Formula & Space group & Method & Remark & Formation enthalpy [eV per atom] \\
\hline
Y2ScInN4 & C2/m & r²SCAN+rVV10 & doubtful: it includes the strain energy of another functional's geometry & -1.59 \\